Compound & Space group & System & Method & Remark & Result \\
\hline
oxygen vacancy (V_O) close to the interface between amorphous Al2O3 and amorphous InGaZn4O7 & - & 0.1 Å from interface 1 in a-Al2O3, coordinated by 2 Al and 2 Zn & hybrid DFT (HSE06) & one site in one model; one charge is only metastable; a nearby site is lower; a lower state of another sort isn't counted; not converged with the cell's size; a lower structure may be missing; this method missed its lab check; includes rebonding & mass-weighted displacement ΔQ between the charge states (+2/0) 13.8 amu^½ Å \\
alpha-gallium nitride & - & Ni_i center, spin magnetic moments of 1 and 0 μB in charge states +1 and 0, respectively & HISS & - & mass-weighted displacement ΔQ between the charge states (+1/0) 4.49 amu^½ Å; largest displacement of an atom between the charge states (+1/0) 0.46 Å \\
interstitial H atom near the interface of an Al2O3 layer on Si(001) & - & 0.2 Å into the Si from interface 2, the lower (001) face of Si against Al2O3, bonded to 1 O at charge +1, bonded to 1 Si at charge -1 & hybrid DFT (HSE06) & one site in one model; this method missed its lab check; includes rebonding & mass-weighted displacement ΔQ between the charge states (+1/-1) 5.9 amu^½ Å \\
interstitial H atom near the interface of a Si4O5N2 layer on Si(001) & - & 0.9 Å deep in the Si from interface 1, bonds to 1 N at charge +1 vs. 1 Si at charge -1 & hybrid DFT (HSE06) & one site in one model; its depth differs with its charge; this method missed its lab check; includes rebonding & mass-weighted displacement ΔQ between the charge states (+1/-1) 6.0 amu^½ Å \\
beta-silicon nitride & - & O_N center, N sublattice position coordinated by 3 Si atoms, mean separation 1.74 Å, total spin magnetization 1 μB (charge state -2), 0 μB (charge state -3), metastable state of the -3 defect & DD-r2SCAN & it has rearranged away from the named sites; one charge is never the lowest (negative U) & mass-weighted displacement ΔQ between the charge states (-2/-3) 1.79 amu^½ Å; largest displacement of an atom between the charge states (-2/-3) 0.18 Å \\
3C-silicon carbide & F-43m & Ni_Si center, spin magnetic moments of 1 and 2 μB in charge states +1 and 0, respectively & DFT (r2SCAN) & - & mass-weighted displacement ΔQ between the charge states (+1/0) 1.16 amu^½ Å; largest displacement of an atom between the charge states (+1/0) 0.08 Å \\
diamond cubic silicon & Fd-3m & As_Si–C_Si, spin magnetic moments of 0 and 1 μB in charge states +1 and 0, respectively & HISS & the pair isn't bound at some charges & mass-weighted displacement ΔQ between the charge states (+1/0) 3.84 amu^½ Å; largest displacement of an atom between the charge states (+1/0) 0.56 Å \\
zinc-blende SiGe & F-43m & N_Si center, chemically ordered alloy, total spin moment of 0 μ_B in the +1 charge state and 1 μ_B in the 0 charge state & DD-r2SCAN & - & mass-weighted displacement ΔQ between the charge states (+1/0) 0.68 amu^½ Å; largest displacement of an atom between the charge states (+1/0) 0.02 Å \\
InGaZnO4 (IGZO) & P2/m & Re_Ga center, ordered-cation model, N↑ − N↓ equivalent to 1 μB at q = +3 and 2 μB at q = +2 & HISS & - & mass-weighted displacement ΔQ between the charge states (+3/+2) 2.17 amu^½ Å; largest displacement of an atom between the charge states (+3/+2) 0.09 Å \\
O vacancy near the o-Hf0.5Zr0.5O2(100)/a-SiO2 interface & - & 2-coordinated site (all Si) in amorphous SiO2, 4.4 Å away from interface 1 & hybrid DFT (HSE06) & one site in one model; a metastable level; this method missed its lab check; includes rebonding & mass-weighted displacement ΔQ between the charge states (+1/0) 7.3 amu^½ Å \\
alpha-quartz SiO2 & P3221 & Se on O's site, net spin 1 μB at charge -1 and 0 μB at charge -2, in a metastable form at charge -2 & HISS & one charge is never the lowest (negative U); it has rearranged away from the named sites & mass-weighted displacement ΔQ between the charge states (-1/-2) 17.88 amu^½ Å; largest displacement of an atom between the charge states (-1/-2) 1.24 Å \\
interstitial H atom near the interface of a GeO2 layer on Ge(001) & - & within amorphous GeO2, 2.4 Å off interface 1, attached to 1 O in charge state q = +1, to 1 O in charge state q = -1 & hybrid DFT (HSE06) & one site in one model; one charge is only metastable; the H stays a proton, with its electrons on the stack's own atoms; its depth differs with its charge; this method missed its lab check; includes rebonding & mass-weighted displacement ΔQ between the charge states (+1/0) 16.0 amu^½ Å \\
germanium-I & - & V_Ge center, spin magnetic moments of 2 and 1 μB in charge states -2 and -3, respectively & DFT (r2SCAN) & the spin is unsure; one charge would lose its carrier to a band; depends on the cell's size & mass-weighted displacement ΔQ between the charge states (-2/-3) 1.69 amu^½ Å; largest displacement of an atom between the charge states (-2/-3) 0.07 Å \\
m-hafnium oxide & - & Se_O center, O sublattice position coordinated by 3 Hf atoms, mean separation 2.08 Å, total spin magnetization 0 μB (charge state +4), 1 μB (charge state +3), metastable state of the +4 defect & DFT (r2SCAN) & it has rearranged away from the named sites; one charge is never the lowest (negative U) & mass-weighted displacement ΔQ between the charge states (+4/+3) 4.57 amu^½ Å; largest displacement of an atom between the charge states (+4/+3) 0.47 Å \\
bixbyite In2O3 & Ia-3 & S on O's site, net spin 0 μB at charge +4 and 1 μB at charge +3, in a metastable form at charge +4 & hybrid DFT (HSE06) & the same atoms are lower as another defect; one charge is never the lowest (negative U) & mass-weighted displacement ΔQ between the charge states (+4/+3) 7.59 amu^½ Å; largest displacement of an atom between the charge states (+4/+3) 0.84 Å \\
β-gallium oxide & C2/m & V_O–V_O, O sites: CN = 3 to Ga, d_avg = 1.87 Å, and CN = 3 to Ga, d_avg = 1.87 Å, M = 1 μB (q = +1), 0 μB (q = 0), metastable at q = +1 & HISS & one charge is never the lowest (negative U) & mass-weighted displacement ΔQ between the charge states (+1/0) 3.47 amu^½ Å; largest displacement of an atom between the charge states (+1/0) 0.26 Å \\
monoclinic zirconia & P2_1/c & S_O center, O sublattice position coordinated by 3 Zr atoms, mean separation 2.09 Å, total spin magnetization 0 μB (charge state +6), 1 μB (charge state +5), metastable state of the +6 defect & DFT (r2SCAN) & it has rearranged away from the named sites; one charge is never the lowest (negative U); an unsure charge correction & mass-weighted displacement ΔQ between the charge states (+6/+5) 10.13 amu^½ Å; largest displacement of an atom between the charge states (+6/+5) 1.97 Å \\
H_i near the Al2O3/Al0.25Ga0.75N(0001) interface & - & 4.6 Å into the Al0.25Ga0.75N from interface 1, the Ga face, (0001), of Al0.25Ga0.75N against Al2O3, bonded to 1 N at charge +1, bonded to 1 Al + 2 Ga at charge -1 & hybrid DFT (HSE06) & one site in one model; its depth differs with its charge; this method missed its lab check; includes rebonding & mass-weighted displacement ΔQ between the charge states (+1/-1) 7.2 amu^½ Å \\
an O vacancy near the interface of SiO2 on Si(001) under 1.5% biaxial tension & - & 2.7 Å into the amorphous SiO2 from interface 1, at a site bonded to 2 Si & hybrid DFT (HSE06) & one site in one model; one charge is only metastable; not converged with the cell's size; this method missed its lab check; includes rebonding & mass-weighted displacement ΔQ between the charge states (+2/0) 14.6 amu^½ Å \\
HfZrO4 (HZO) & Pc & V_O center, O site, 2 Hf + 2 Zr neighbours at a mean 2.19 Å, net moment 1 μB at charge -1 and 0 μB at charge -2 & hybrid DFT (HSE06) & - & mass-weighted displacement ΔQ between the charge states (-1/-2) 1.99 amu^½ Å; largest displacement of an atom between the charge states (-1/-2) 0.12 Å \\
wurtzite zinc oxide & - & V_O–H_i, net spin moment: 0 μB for charge +3, 1 μB for charge +2, metastable defect configuration for charge +2 & DFT (r2SCAN) & one charge is never the lowest (negative U); the pair isn't bound at some charges & mass-weighted displacement ΔQ between the charge states (+3/+2) 6.25 amu^½ Å; largest displacement of an atom between the charge states (+3/+2) 0.44 Å \\
interstitial hydrogen near the interfaces of Si3N4 with the two polar faces of GaN & - & in Si3N4 (amorphous), d = 1.8 Å from interface 2 with GaN(000-1), N face, bonded to 1 N and to 1 Si in charge states +1 and -1, respectively & hybrid DFT (HSE06) & one site in one model; a metastable level; the H stays a proton, with its electrons on the stack's own atoms; its depth differs with its charge; this method missed its lab check; includes rebonding & mass-weighted displacement ΔQ between the charge states (0/-1) 10.3 amu^½ Å \\
interstitial H atom near the interface of a HfO2 layer on Si(001) & - & 0.6 Å into the Si from interface 1, the upper (001) face of Si against HfO2, bonded to 1 O at charge +1, bonded to 1 Hf + 1 Si at charge -1 & hybrid DFT (HSE06) & one site in one model; a metastable level; this method missed its lab check; includes rebonding & mass-weighted displacement ΔQ between the charge states (0/-1) 10.7 amu^½ Å \\
N-vacancy defect near the interface between Si3N4 and Si(111) & - & 3-coordinated site (all Si) in amorphous Si3N4, 2.2 Å away from interface 2 & hybrid DFT (HSE06) & one site in one model; one charge is only metastable; this method missed its lab check; includes rebonding & mass-weighted displacement ΔQ between the charge states (0/-1) 11.3 amu^½ Å \\
hafnon (hafnium silicate) & - & V_Si center, net spin moment: 1 μB for charge -1, 2 μB for charge -2, metastable defect configuration for charge -2 & hybrid DFT (HSE06) & one charge is never the lowest (negative U) & mass-weighted displacement ΔQ between the charge states (-1/-2) 3.68 amu^½ Å; largest displacement of an atom between the charge states (-1/-2) 0.17 Å \\